Computed values

compound & space group & case & method & remark & result \\
\hline
HfZrO4 & Cmmm & interstitial Au & r2SCAN meta-GGA & this charge state isn't settled & nearest-neighbour Au–O distance, charge state -3 2.35 angstrom; nearest-neighbour Au–O distance, charge state -5 2.44 angstrom \\
cubic La$_2$O$_3$ & - & Au interstitial & r2SCAN meta-GGA & - & nearest-neighbour Au–O distance, charge state +3 2.06 angstrom; nearest-neighbour Au–O distance, charge state +1 2.00 angstrom \\
cubic SrTiO$_3$ & Pm-3m, cubic & Au replacing Ti & DD-RSH-CAM & - & nearest-neighbour Au–O distance, charge state +1 1.95 angstrom; magnitude of the Au displacement from its lattice site for defect charge +1 0.00 angstrom; nearest-neighbour Au–O distance, charge state -1 1.98 angstrom; magnitude of the Au displacement from its lattice site for defect charge -1 0.01 angstrom; nearest-neighbour Au–O distance, charge state -2 2.10 angstrom; magnitude of the Au displacement from its lattice site for defect charge -2 0.02 angstrom \\
MgZnO2 & Pmc21 & Au on Mg's site, an ordered alloy & HSE06 hybrid DFT & - & nearest-neighbour Au–O distance, charge state -1 2.04 angstrom; magnitude of the Au displacement from its lattice site for defect charge -1 0.75 angstrom \\
YAG (Y$_3$Al$_5$O$_{12}$) & Ia-3d, cubic & Au replacing Y & DD-RSH-CAM & - & nearest-neighbour Au–O distance, charge state -1 2.21 angstrom; magnitude of the Au displacement from its lattice site for defect charge -1 0.11 angstrom; nearest-neighbour Au–O distance, charge state -2 2.47 angstrom; magnitude of the Au displacement from its lattice site for defect charge -2 0.01 angstrom \\